compound & case & method & remark & minimum B-Ir distance from the solute [Å] & minimum B-Ti distance from the solute [Å] & net atomic charge of the B solute (Bader) [e] & atomic magnetic moment of the B solute, Hirshfeld partitioning [μB] & Voronoi polyhedral volume of the B solute atom [Å^3] \\
\hline
B segregant at the Ti-terminated Ir(111)/TiN(111) coincidence interface & most stable site, solute coverage 1 atom per 1.02 nm², 16:13 coincidence cell, 13.9° rotation, TiN strained 0.8% and 0.8% & r2SCAN meta-GGA & an idealized interface, with no sites tried inside the TiN & 2.00 & 2.22 & -0.12 & 0.00 & 10.0 \\